Calculated properties

Within RPBE on r²SCAN geometries, tin incorporated on the silicon sublattice (Sn_Si) in NiSi₂ (Fm-3m) (remark: not checked against measurements) is found to have a solution energy (against bulk Sn and bulk Si) of 1.18 eV.
Within DFT-r2SCAN, one extra Fe atom in 7% F fluorosilicate glass (SiOF) (q = +2, midgap Fermi level, mean over the most stable site in each supercell) (remark: not checked against measurements; the glass is a bond-switching model) is found to have a solution energy (against bulk Fe) of 3.77 eV and a solution energy (against a free Fe atom) of -0.85 eV.
Within DFT-r2SCAN, an interstitial nitrogen atom (Nᵢ) in Ta (Im-3m) (ground-state configuration, N adjacent to 6 Ta, N₂ gas as the N reservoir) (remark: this method missed its lab check on heats of solution) is found to have a solution energy (without zero-point energy) of -2.94 eV and a solution energy (with zero-point energy) of -2.91 eV.
Within PBEsol on r²SCAN geometries, K on Pt's site in PtAl2 (Fm-3m) (remark: not checked against measurements) is found to have a solution energy (against bulk K and bulk Pt) of 5.52 eV.